DFT results

1. Cs₂HgGeS₄ (C2): PET-OMat-S (machine-learned potential) softest optical mode frequency at q = 0 (negative if unstable) 31.18 cm⁻¹
2. ordered Mg₀.₂₅Cd₀.₂₅Hg₀.₅Se (I4̄2m), +1.6% [100] uniaxial strain: r²SCAN softest optical mode frequency at q = 0 (negative if unstable) 21.70 cm⁻¹
3. CsRbK2S2 (P4mm): r²SCAN softest optical mode frequency at q = 0 (negative if unstable) 39.97 cm⁻¹
4. TeSe2 (C2), -3% uniaxial strain along [010], other dimensions held: PET-OMat-S+D3(BJ) (machine-learned potential) (remark: doubtful: it relaxed to a cell whose proportions differ from the given one's by over 8%) softest optical mode frequency at q = 0 (negative if unstable) 64.63 cm⁻¹
5. PbCdSn2Se4 (C2/m): PET-MAD-S 1.6 (machine-learned potential) softest optical mode frequency at q = 0 (negative if unstable) 31.28 cm⁻¹
6. Bi₂Te₃ (bismuth telluride) (I4₁md): PET-OMat-S (machine-learned potential) softest optical mode frequency at q = 0 (negative if unstable) -28.73 cm⁻¹
7. YPdAu4 (R3m): HSE06 softest optical mode frequency at q = 0 (negative if unstable) 22.24 cm⁻¹
8. Mg3AuAl3Si2 (P-62m): PBEsol softest optical mode frequency at q = 0 (negative if unstable) 114.3 cm⁻¹, ρab (phonon-limited, 300 K) 21.06 μΩ-cm, c-axis ρe-ph at 300 K 14.97 μΩ-cm, electron-phonon mass enhancement parameter λ 0.315, electron mean free path at 300 K 10.92 nm